compound	space group	system	functional	remark	substitution energy E$_{sub}$ [eV]
CdMgTe$_{2}$	P$\bar{4}$m2	bismuth substituting for tellurium (BiTe), 1 out of 16	rSCAN	doubtful: it includes the strain energy of another functional's geometry	2.6
Hf5C2N3	C2/m	S substituting for C, 1 in 6	SevenNet-l3i5 (machine-learned potential)	-	-0.2
Al$_{3}$GaO$_{6}$	R3	mercury substituting for gallium (HgGa), 1 out of 4	PW91	doubtful: it includes the strain energy of another functional's geometry	6.4
GaInSb$_{3}$Sc	I4mm	zirconium substituting for indium (ZrIn), 1 out of 5	LDA	doubtful: it includes the strain energy of another functional's geometry	-0.3
MgTe$_{2}$Zn	R3m	silver substituting for zinc (AgZn) (site 1 of 2), 1 out of 8	vdW-DF2	doubtful: it includes the strain energy of another functional's geometry	1.6
Cd$_{3}$Hg$_{2}$Te$_{5}$	Cm	indium substituting for cadmium (InCd) (site 3 of 3), 1 out of 9	SevenNet-l3i5 (machine-learned potential)	-	0.3
HfSi$_{8}$Ti$_{3}$	C2	gallium substituting for silicon (GaSi) (next to 2 Si and 4 Ti), 1 out of 24	PET-OMAD-S (machine-learned potential)	-	0.2
Co$_{2}$Ta	Fd$\bar{3}$m	iron substituting for cobalt (FeCo), 1 out of 16	PBE	doubtful: it includes the strain energy of another functional's geometry	0.0
NbTe$_{4}$W	P$\bar{6}$m2	iodine substituting for tellurium (ITe) (next to 3 Nb), 1 out of 16	PET-OMat-S (machine-learned potential)	doubtful: it includes the strain energy of another functional's geometry	-0.3
stishovite (O$_{2}$Si)	P4$_{2}$/mnm	aluminum substituting for silicon (AlSi), 1 out of 8	r2SCAN	-	1.0
AsBe$_{2}$K$_{2}$P	P$\bar{6}$m2	tellurium substituting for arsenic (TeAs), 1 out of 4	r2SCAN	doubtful: it includes the strain energy of another functional's geometry	0.8
BaInBO3F2	P-62c	Zn substituting for B, 1 in 6	SevenNet-0 (machine-learned potential)	-	5.8